Calculated properties

With vdW-DF, we obtain for Ga4SiGe3Te4 (space group Cm) a mixing enthalpy with respect to R3̄m GaGeTe and R3̄m GaSiTe of 3.723 meV per atom.